{"formula": "a-Si3N4 surface bearing 4.3 NH2 groups and 4.3 NH groups per nm²", "case": "reaction N-H* + MoCl5 → N-MoCl4* + HCl at a full inhibitor layer of HCOOH (bound by HCOOH + NH2* → CHO2* + NH3; 4.3 per nm²), less one molecule per cell,, surface cell area 1.16 nm², p = 10 Pa", "xc": "transition-state theory on HSE06-D3(BJ)//r2SCAN+rVV10", "remark": "not checked against measurements; its edge-sharing tetrahedra may be unusually reactive; one patch of a glass that a learned potential made; the slab has a lower form; with estimated vibrations", "log10 of the net rate per site in s⁻¹, ignoring competing reactions (250 °C)": 0.8, "log10 of the net rate per site in s⁻¹, ignoring competing reactions (400 °C)": 0.6, "log10 of the net rate per site in s⁻¹, ignoring competing reactions (550 °C)": 0.4}
{"formula": "O adatom on bare GaN(10-10)", "xc": "transition-state theory on r2SCAN+rVV10", "remark": "this method missed its lab check on barriers; the search for paths was incomplete; the program warned about an electronic state", "rate per path of hopping in the easiest direction (25 °C) [s⁻¹]": 2e-05, "rate per path of hopping in the easiest direction (100 °C) [s⁻¹]": 0.087, "rate per path of hopping in the easiest direction (250 °C) [s⁻¹]": 1200, "rate per path of hopping in the easiest direction (400 °C) [s⁻¹]": 250000}
{"formula": "In(OH)F(H2O)-OIn(OH)2(H2O) (In2O3 cluster model) + F⁻ at TS1 of aqueous In-O bond cleavage", "case": "3 further explicit waters, etchant at 1 mol/L, a path on which the metal first binds the new group; at this point: In-F forms", "xc": "B3LYP-D4/C-PCM", "In-O distance (bond to the leaving group) [Å]": 2.204, "magnitude of the imaginary frequency [cm-1]": 95, "In-F distance (forming bond) [Å]": 2.902, "angle between the forming bond and the bond to the leaving group [degrees]": 83}
{"formula": "fluorine atom adsorbed on the (111) surface of platinum", "case": "2.1 × 10¹⁴ F atoms/cm², lowest-energy position", "xc": "BEEF-vdW on rescaled rev-vdW-DF2 geometries", "remark": "the same calculation in rev-vdW-DF2 missed its lab check on pure metals", "adsorption energy (F taken from gaseous HF minus ½ H2, negative if exothermic) [eV]": 0.70}
{"formula": "bare amorphous InGaZnO4", "case": "Cl atom (bonded to O and Zn of the surface) of reacted Cl2 (split into Cl (on Zn) and Cl (on O and Zn)), coverage 0.86 per nm²", "xc": "HSE06 ΔSCF on r2SCAN+rVV10 geometries", "remark": "not checked against measurements; one small patch, and a learned potential made the glass; other products may be lower; less sure, as electrons probably drifted into a level that the hole pulls down", "core-level Cl 2p3/2 binding-energy shift (relative to Cl bonded to Cl in gaseous Cl2) [eV]": -0.46}
{"formula": "gas-phase dissociative electron attachment e⁻ + AlMe2I → AlMeI + CH3⁻", "xc": "r2SCAN-D4//ωB97X-D3(BJ)", "remark": "not checked against measurements", "thermochemical threshold energy at 0 K [eV]": 3.33}
{"formula": "surface reaction between N(CH3)2* and N2H4* giving HN(CH3)2* and NH2NH* on molybdenum (110)", "xc": "rev-vdW-DF2", "remark": "this method missed its lab check", "activation barrier from the separately adsorbed reactants [eV]": 0.58}
{"formula": "reaction TiCpN* → Ti(Cp)* + N* on N/Ti-terminated TiN(100)", "xc": "harmonic transition-state theory on optB88-vdW//rev-vdW-DF2", "remark": "the same calculation in rev-vdW-DF2 missed its lab check on barriers", "log10 of the forward rate constant in s⁻¹ (200 °C)": -18.1, "log10 of the forward rate constant in s⁻¹ (300 °C)": -12.6, "log10 of the forward rate constant in s⁻¹ (400 °C)": -8.6, "log10 of the backward rate constant in s⁻¹ (300 °C, per site at unit coverages)": 11.9}